Simulation summary

Q: What does SevenNet-0 (machine-learned potential) give for AlIn2GaO4F4 [Cm] (remark: doubtful: the cell and its end members may not have kept one structure)?
A: The mixing energy relative to AlGa₃O₄F₄ and AlIn₃O₄F₄ in the P3m1 structure is 19.14 meV per atom.